DFT results

r2SCAN run on Ba3Mg2Ga4 in C2/m finished: resistivity times mean free path along worst axis = 71.5 ×10⁻¹⁶ Ω m²
DD-RSH-CAM run on Bi2Se3 in C2/m, Se on Bi's site, site 4i at 0.23 0 0.7 (remark: further charges may be stable) finished: transition level above valence band (+1/-1) = 0.74 eV, transition level below conduction band (+1/-1) = 0.06 eV